DFT results

Task: estimate the RPBE + defect scattering theory result for WSi$_{2}$ (I4/mmm, tetragonal) (remark: not checked against measurements; this defect holds the excess only above a site fraction of about 8e-03 at 400 °C; only the initial slope, as a whole at.% may add far less; may not be converged with the cell's size; spin-orbit coupling would change it).
Answer: off-stoichiometry residual resistivity coefficient per at.% W excess, for W atoms occupying Si sites at low defect concentration 57.4 micro-ohm cm